Calculated properties

- tetragonal Sr₂SbH (P4/mmm, No. 123), donors: 5, acceptors: 5, bias: 0.3, permittivity: 16.5: Kwant, on bands from HSE06 with spin-orbit coupling (remark: for an indirect gap, without phonons, with a chosen permittivity of 16.5) tunneling current density at 0.3 V reverse bias 1.52 log₁₀ of A/cm²